An O atom (bonded to 3 Ga; 2.84 Å from the defect) at an O vacancy holding two H (charge +2; as one H on metal and a hydroxyl; the missing O was bonded to 3 Ga; nearest metals Ga at 1.8 Å, Ga at 2.1 Å, Ga at 2.1 Å, Ga at 3.1 Å and Ga at 3.6 Å) in amorphous In-Ga oxide (In:Ga = 1:5) was studied in HSE06 on r2SCAN geometries (remark: such values missed their lab check; a learned potential made the glass; the sign means little, as η is near 1), where its C_Q(¹⁷O) equals -4.02 MHz.
Within DFT (r2SCAN), an O atom (bonded to 3 In and 1 Ga at 2.05 to 2.28 Å) in amorphous multicomponent oxide with In, Ga and Zn cations in a mole ratio of 3:1:1 (defect-free, quenched sample 7) (remark: such values missed their lab check; a learned potential made the glass) is found to have a C_Q(¹⁷O) of -1.99 MHz and a η (EFG) of 0.69.
Within DFT (r2SCAN), an O atom (bonded to 2 Ga and 1 Zn at 1.82 to 2.02 Å) in amorphous gallium-zinc oxide (5:1 Ga:Zn) (defect-free, quenched sample 5) (remark: such values missed their lab check; a learned potential made the glass) is found to have a C_Q(¹⁷O) of 3.60 MHz and a η (EFG) of 0.59.
An O atom (bonded to 1 Ga and 3 Zn; 3.79 Å from the defect) at an O vacancy (charge +2; the missing O was bonded to 2 Ga and 2 Zn; nearest metals Zn at 2.1 Å, Ga at 2.5 Å, Ga at 2.6 Å, Ga at 2.6 Å and Zn at 2.7 Å) in amorphous Ga-Zn oxide (Ga:Zn = 1:2) was studied in HSE06 on r2SCAN geometries (remark: such values missed their lab check; a learned potential made the glass), where its C_Q(¹⁷O) equals -2.14 MHz.
An O atom (bonded to 3 Ga; 3.87 Å from the defect) at interstitial H (charge +1; as a hydroxyl; nearest metals Ga at 2.4 Å, Ga at 2.5 Å, In at 2.5 Å, Ga at 2.6 Å and In at 2.8 Å) in amorphous indium-gallium oxide (1:2 In:Ga) was studied in HSE06 on r2SCAN geometries (remark: such values missed their lab check; a learned potential made the glass; the sign means little, as η is near 1), where its C_Q(¹⁷O) equals -4.14 MHz.
Within HSE06 on r2SCAN geometries, an O atom (bonded to 3 In; to 4 In without the defect; 2.78 Å from the defect) at an O vacancy holding two H (charge 0; as two H on metals; the missing O was bonded to 2 In and 1 Zn; nearest metals Zn at 2.0 Å, In at 2.2 Å, In at 2.5 Å, Zn at 2.7 Å and In at 3.5 Å) in amorphous indium-zinc oxide (5:1 In:Zn) (remark: such values missed their lab check; a learned potential made the glass; includes a lasting rearrangement of the glass) is found to have a C_Q(¹⁷O) of 3.70 MHz.
An O atom (bonded to 2 In and 1 Zn; 3.15 Å from the defect) at an O vacancy holding one H (charge -1; as H on metal; the missing O was bonded to 1 In, 1 Ga and 1 Zn; nearest metals Ga at 1.8 Å, Zn at 1.9 Å, Zn at 2.5 Å, In at 2.7 Å and Ga at 3.6 Å) in amorphous multicomponent oxide with In, Ga and Zn cations in a mole ratio of 2:1:2 was studied in HSE06 on r2SCAN geometries (remark: such values missed their lab check; a learned potential made the glass; it may ionize in a larger cell; metals trap two of the electrons, and in HSE06 such forms are almost never as stable as charge +1), where its C_Q(¹⁷O) equals 5.50 MHz.
Within DFT (r2SCAN), an O atom (bonded to 1 In, 1 Ga and 2 Zn; 2.86 Å from the defect) at an O vacancy holding two H (charge +2; as one H on metal and a hydroxyl; the missing O was bonded to 3 In and 1 Zn; nearest metals In at 2.0 Å, Zn at 2.3 Å, In at 2.4 Å, In at 2.8 Å and Zn at 2.8 Å) in amorphous multicomponent oxide with In, Ga and Zn cations in a mole ratio of 2:1:3 (remark: such values missed their lab check; a learned potential made the glass) is found to have a C_Q(¹⁷O) of -1.85 MHz and a η (EFG) of 0.41.
An O atom (bonded to 1 In and 3 Zn at 1.94 to 2.10 Å) (the lower in coupling of 2 such) in amorphous indium-zinc oxide (1:2 In:Zn) (defect-free, quenched sample 4) was studied in DFT (r2SCAN) (remark: such values missed their lab check; a learned potential made the glass), where its C_Q(¹⁷O) equals -3.26 MHz and its η (EFG) equals 0.78.
An O atom (bonded to 2 In and 1 Ga; 3.74 Å from the defect) at an O vacancy (charge +2; the missing O was bonded to 1 In and 2 Ga; nearest metals Ga at 2.1 Å, In at 2.1 Å, Ga at 2.6 Å, Ga at 3.0 Å and In at 3.5 Å) in amorphous multicomponent oxide with In, Ga and Zn cations in a mole ratio of 1:4:1 was studied in DFT (r2SCAN) (remark: such values missed their lab check; a learned potential made the glass), where its C_Q(¹⁷O) equals 3.44 MHz and its η (EFG) equals 0.38.
An O atom (bonded to 4 In at 2.11 to 2.52 Å) in amorphous indium-gallium oxide (2:1 In:Ga) (defect-free, quenched sample 3) was studied in HSE06 on r2SCAN geometries (remark: such values missed their lab check; a learned potential made the glass), where its C_Q(¹⁷O) equals -3.86 MHz.
Within DFT (r2SCAN), an O atom (bonded to 2 In and 2 Ga; 2.69 Å from the defect) at interstitial H (charge -1; as H on metal; nearest metals Ga at 1.5 Å, Ga at 2.5 Å, Ga at 2.7 Å, In at 2.9 Å and In at 3.2 Å) in amorphous In-Ga-Zn oxide (In:Ga:Zn = 2:3:1) (remark: such values missed their lab check; a learned potential made the glass; usually not the lowest form at this charge) is found to have a C_Q(¹⁷O) of 3.69 MHz and a η (EFG) of 0.59.
An O atom (bonded to 2 In and 2 Zn; 3.63 Å from the defect) at interstitial H (charge +1; as a hydroxyl; nearest metals Zn at 2.4 Å, In at 2.6 Å, In at 2.8 Å, In at 2.9 Å and In at 3.0 Å) in amorphous indium-zinc oxide (2:1 In:Zn) was studied in LAK on r2SCAN geometries (remark: such values missed their lab check; a learned potential made the glass; the structure isn't a minimum in HSE06), where its C_Q(¹⁷O) equals 1.83 MHz.
Within DFT (r2SCAN), an O atom (bonded to 3 In and 1 Ga; 2.81 Å from the defect) at an O vacancy holding one H (charge -1; as H on metal; the missing O was bonded to 3 In; nearest metals In at 2.0 Å, In at 2.1 Å, In at 2.3 Å, In at 3.1 Å and In at 3.3 Å) in amorphous multicomponent oxide with In, Ga and Zn cations in a mole ratio of 4:1:1 (remark: such values missed their lab check; a learned potential made the glass; metals trap two of the electrons, and in HSE06 such forms are almost never as stable as charge +1; includes a lasting rearrangement of the glass; the sign means little, as η is near 1) is found to have a C_Q(¹⁷O) of -2.29 MHz and a η (EFG) of 0.93.
Within LAK on r2SCAN geometries, an O atom (bonded to 1 Ga and 3 Zn; 3.39 Å from the defect) at an O vacancy (charge +2; the missing O was bonded to 1 Ga and 3 Zn; nearest metals Zn at 2.3 Å, Zn at 2.4 Å, Zn at 2.5 Å, Ga at 3.1 Å and Zn at 3.4 Å) in amorphous Ga-Zn oxide (Ga:Zn = 1:5) (remark: such values missed their lab check; a learned potential made the glass; includes a lasting rearrangement of the glass) is found to have a C_Q(¹⁷O) of 1.62 MHz.
An O atom (bonded to 4 In at 2.18 to 2.26 Å) in amorphous In-Ga oxide (In:Ga = 3:1) (defect-free, quenched sample 5) was studied in HSE06 on r2SCAN geometries (remark: such values missed their lab check; a learned potential made the glass), where its C_Q(¹⁷O) equals -2.86 MHz.
An O atom (bonded to 3 In and 1 Zn; 2.43 Å from the defect) at interstitial H (charge -1; as a hydroxyl; nearest metals In at 2.3 Å, Zn at 2.4 Å, In at 2.5 Å, In at 2.7 Å and In at 2.9 Å) in amorphous In-Ga-Zn oxide (In:Ga:Zn = 10:1:1) was studied in DFT (r2SCAN) (remark: such values missed their lab check; a learned potential made the glass; it may ionize in a larger cell; metals trap two of the electrons, and in HSE06 such forms are almost never as stable as charge +1; includes a lasting rearrangement of the glass), where its C_Q(¹⁷O) equals 2.89 MHz and its η (EFG) equals 0.39.
Within DFT (r2SCAN), an O atom (bonded to 1 In and 2 Ga; 2.49 Å from the defect) at an O vacancy holding two H (charge 0; as two H on metals; the missing O was bonded to 1 In, 1 Ga and 1 Zn; nearest metals Ga at 1.8 Å, Zn at 1.9 Å, In at 2.2 Å, Ga at 3.2 Å and Ga at 3.5 Å) in amorphous multicomponent oxide with In, Ga and Zn cations in a mole ratio of 3:2:1 (remark: such values missed their lab check; a learned potential made the glass) is found to have a C_Q(¹⁷O) of 5.88 MHz and a η (EFG) of 0.58.
An O atom (bonded to 3 Ga; 3.65 Å from the defect) at interstitial H (charge +1; as a hydroxyl; nearest metals Zn at 2.3 Å, Ga at 2.3 Å, Zn at 2.4 Å, Ga at 2.6 Å and Ga at 2.6 Å) in amorphous Ga-Zn oxide (Ga:Zn = 1:1) was studied in DFT (r2SCAN) (remark: such values missed their lab check; a learned potential made the glass), where its C_Q(¹⁷O) equals 6.09 MHz and its η (EFG) equals 0.59.
An O atom (bonded to 3 In and 1 Zn; 2.69 Å from the defect) at an O vacancy holding one H (charge -1; as H on metal; the missing O was bonded to 3 In and 1 Zn; nearest metals In at 2.1 Å, In at 2.1 Å, In at 2.4 Å, Zn at 2.4 Å and Zn at 3.0 Å) in amorphous InGaZnO4 was studied in DFT (r2SCAN) (remark: such values missed their lab check; a learned potential made the glass; it may ionize in a larger cell; metals trap two of the electrons, and in HSE06 such forms are almost never as stable as charge +1), where its C_Q(¹⁷O) equals 2.25 MHz and its η (EFG) equals 0.70.
Within HSE06 on r2SCAN geometries, an O atom (bonded to 1 In and 2 Zn at 1.92 to 2.06 Å) in amorphous indium-zinc oxide (1:1 In:Zn) (defect-free, quenched sample 7) (remark: such values missed their lab check; a learned potential made the glass) is found to have a C_Q(¹⁷O) of 3.71 MHz.
An O atom (bonded to 1 In and 3 Zn; 3.34 Å from the defect) at an O vacancy with one H 3.4 Å away (charge -1; as H on metal; the missing O was bonded to 1 Ga and 2 Zn; the metals nearest to the vacant site are Zn at 1.6 Å, Zn at 1.7 Å, Zn at 2.1 Å, Zn at 2.2 Å and Zn at 3.3 Å) in amorphous multicomponent oxide with In, Ga and Zn cations in a mole ratio of 1:1:4 was studied in DFT (r2SCAN) (remark: such values missed their lab check; a learned potential made the glass; it may ionize in a larger cell; metals trap two of the electrons, and in HSE06 such forms are almost never as stable as charge +1; includes a lasting rearrangement of the glass), where its C_Q(¹⁷O) equals 2.43 MHz and its η (EFG) equals 0.29.
Within DFT (r2SCAN), an O atom (bonded to 1 In and 2 Ga at 1.81 to 2.08 Å) in amorphous multicomponent oxide with In, Ga and Zn cations in a mole ratio of 1:2:1 (defect-free, quenched sample 6) (remark: such values missed their lab check; a learned potential made the glass) is found to have a C_Q(¹⁷O) of 4.85 MHz and a η (EFG) of 0.18.
Within LAK on r2SCAN geometries, an O atom (bonded to 3 Ga; 2.67 Å from the defect) at an O vacancy holding one H (charge +1; as H on metal; the missing O was bonded to 3 Ga; nearest metals Ga at 1.7 Å, Ga at 2.1 Å, Ga at 2.3 Å, Ga at 3.3 Å and Ga at 3.3 Å) in amorphous Ga2O3 (remark: such values missed their lab check; a learned potential made the glass) is found to have a C_Q(¹⁷O) of 6.21 MHz.